First-principles data

We ran r²SCAN on Al4CuCoY2 (No. 38) and found that its colour CIELAB (L*) is 78, its colour CIELAB (a*) is 0.00, its colour CIELAB (b*) is 1 and its colour CIELAB (C*) is 1.
When SrPb2PuO6 (C2/m) is calculated with r²SCAN, the magnetisation is 0.14 T.
When InLaGeSe4 (No. 4) is calculated with HSE, the computed band gap is 1.5 eV.
We ran r2SCAN+U+rVV10 on Co2NiO6 (No. 64) and found that its electron mass (along a) is 1.4 m_e, its electron mass (along b) is 1.5 m_e and its electron mass (along c) is 12 m_e.
We ran r2SCAN+U on W4SrO12 (No. 229) and found that its energy of formation is -2.4 eV per atom.
We ran HSE on Cr4O9P2 (No. 14) and found that its computed least direct gap is 3.49 eV.
When RhCu2Se4 (No. 10) is calculated with r²SCAN, the mean Bader basin volume (Cu) is 14.2 Å³, the mean Bader basin volume (Rh) is 15.6 Å³ and the mean Bader basin volume (Se) is 22.5 Å³.
When MgCdSn2P4 (I-4) is calculated with r2SCAN+rVV10, the hole mass (in the ab plane) is 0.56 m_e and the hole mass (along c) is 0.52 m_e.
We ran r2SCAN+U on FeSO3 (No. 148) and found that its bulk modulus is 76 GPa.
When NaFeAlH6 (P312) is calculated with r²SCAN, the nearest neighbours (Fe–H) is 1.58 Å, the nearest neighbours (Al–H) is 1.79 Å and the nearest neighbours (Na–H) is 2.20 Å.
We ran r²SCAN on Pd6WV (No. 187) and found that its field gradient Vzz (V) is 1.24 ×10²¹ V/m², its field gradient's asymmetry (V) is 0.00, its quadrupole coupling size (V) is 1.55 MHz, its highest NQR line (V) is 0.333 MHz, its field gradient Vzz (W) is -17.3 ×10²¹ V/m² and its field gradient's asymmetry (W) is 0.00.
We ran r²SCAN on Sn2Au3Ca (No. 12) (remark: metallic, and in good metals electrons carry most of the heat) and found that its bulk over shear modulus is 4.77, its longitudinal sound speed is 3.04 km/s, its transverse sound speed is 1.23 km/s, its mean sound speed is 1.39 km/s, its Debye temperature is 148 K and its minimum lattice thermal conductivity is 0.39 W/(m K).